Computed values

compound, system, theory, remark, average bond length for the stretching mode [angstrom]
a-SiO₂ surface at a coverage of 4.1 OH/nm², "band of the symmetric C-H stretch of CH3 bonded to C (2 modes per cell) at the reacting site before the step O-H* + (O)2Hf(NEtMe)2* → (O)3Hf(NEtMe)* + HNEtMe (earlier: Hf(NEtMe)4 binds at O-H and loses NEtMe as HNEtMe, then the grafted group loses NEtMe as HNEtMe to another O-H), 1.5 nm² surface cell", PBEsol, "one small patch, and a learned potential made the glass", 1.105